Calculations on [Co(H₃SiO₄)(OH)(H₂O)₄]⁺(aq) (octahedral, singlet, ligand bound by 1 O, protonated at O ×3; ligand, in any protonation state: silicate) with B3LYP-D4/C-PCM with 12 explicit outer waters yield a mean bond length from Co to the ligand's O of 1.888 Å, a mean bond length from Co to hydroxide of 1.886 Å, a mean bond length from Co to water of 1.957 Å, a number of hydrogen bonds donated to the outer waters of 10 and a number of hydrogen bonds accepted from the outer waters of 6.